Calculated properties

Within DFT-PBEsol, LaVO3 (#74) (on the lattice of LaCrO3) is found to have a net magnetic moment of 0.00 μB/atom.
LaFeSnN (P4/nmm) (spins ferromagnetic) was studied in SOGGA11, where its net magnetic moment equals 0.52 μB/atom.
LaNiBC (#76) was studied in DFT-PBE, where its net magnetic moment equals 0.00 μB/atom.
Within optB86b-vdW, MnFe4Pt3Ni4 (Pmmm) is found to have a net magnetic moment of 1.52 μB/atom.
Within DFT-r2SCAN, Mn4Co2SnSi (#115) is found to have a net magnetic moment of 1.74 μB/atom.
Ba2SrRuS6 (#87) (at 4.5 GPa) was studied in DFT-r2SCAN, where its net magnetic moment equals 0.00 μB/atom.
Within DD-r2SCANH, RbMnSb (#129) is found to have a net magnetic moment of 0.00 μB/atom.
Within MGGAC, FeNi9Zn2 (P4/mmm) (at 5 GPa) is found to have a net magnetic moment of 0.66 μB/atom.